r2SCAN+rVV10 run on initially clean Rh(100) after adsorption of 7.0 N atoms per nm², A = 1.15 nm² per surface cell (remark: its electronic state is in doubt; r2SCAN+rVV10's magnetism here may be an artefact) finished: initial-state mean Bader charge of the surface rhodium atoms that go on to bond 2 added N = -0.04 e, Q_Bader (mean, after modification) of surface Rh bonded to 2 added N = 0.37 e, pre-modification average Rh–Rh back-bond distance (bonds that remain unbroken) at surface Rh sites that bind 2 added N = 2.650 Å, final mean length of surviving Rh–Rh back bonds at surface Rh coordinated by 2 added N = 2.716 Å
r2SCAN+rVV10 run on GaN(10-10), with one OH on each top Ga and one H on each top N, after adsorbing 4.1 HCl per nm², 0.99 nm² cell (remark: a rebuilt layer, which a real surface needn't reach) finished: initial-state mean Bader charge of the surface gallium atoms that go on to bond 1 added Cl = 1.75 e, Q_Bader (mean, after modification) of surface Ga bonded to 1 added Cl = 1.68 e, ⟨d(Ga–N)⟩ of the intact back bonds before modification for surface Ga bonded to 1 of the added Cl atoms = 1.946 Å, mean d(Ga–N) of intact back bonds, post-modification, surface Ga with 1 added Cl = 1.936 Å